DFT results

Mo(PhEt)2 adsorbed on Mo(110), PhEt: ethylbenzene; rev-vdW-DF2; shortest C-Mo distance (adsorbate C, surface Mo) 2.24 angstrom; length of the longest C-C bond within the adsorbed species 1.53 angstrom; maximum Mo-C bond length within the adsorbate 2.48 angstrom